We ran r²SCAN+rVV10 on the (010) surface of Cu2ZnSiS4 [Pmn21] and found that its ionization potential is 5.11 eV.
We ran r2SCAN on the delafossite copper scandium oxide(01$\bar{1}$2) surface [R$\bar{3}$m, #166] and found that its ionization potential is 4.75 eV.